Task: estimate the LDA on r²SCAN+rVV10 geometries result for an unsupported (111) nanosheet comprising 5 cationic layers of orthorhombic Pca21-ZrO2 (polar c axis, 4 NH substituting for O per face in a 46 Å² surface cell) (remark: not checked against measurements; sensitive to the arrangement of H).
Answer: vacuum level at the polarization's positive face minus that at its negative face -1.21 eV

Q: What does HSE06 on r²SCAN+rVV10 geometries give for an unsupported (001) nanosheet comprising 8 cationic layers of orthorhombic Pca21-Hf0.5Zr0.5O2 (polar axis: c, ordering: alternate Hf and Zr planes, adsorbates per 26 Å²: 1 OH⁻ on positive face, 1 H⁺ on negative face) (remark: not checked against measurements; sensitive to the arrangement of H)?
A: The vacuum level at the polarization's positive face minus that at its negative face is 0.39 eV.

Q: What does HSE06 on r²SCAN+rVV10 geometries give for an unsupported (001) nanosheet comprising 4 cationic layers of orthorhombic Pca21-HfO2 (P ∥ c, 2 H2O(ads) per face and 1 H⁺ transferred (+ face → − face) per 26 Å² cell) (remark: not checked against measurements; sensitive to the arrangement of H)?
A: The vacuum level at the polarization's positive face minus that at its negative face is 0.64 eV.

Q: What does r²SCAN+rVV10 give for a free-standing wurtzite (P6_3mc) AlN(0001) slab with 6 cation layers (2×2 supercell, 4 NH2⁻ adsorbed on the positive surface and as many H⁺ on the negative surface per 33 Å² cell) (remark: not checked against measurements; unsure, as the film's gap is nearly or fully closed in r2SCAN+rVV10; sensitive to the arrangement of H)?
A: The vacuum level at the polarization's positive face minus that at its negative face is 2.48 eV.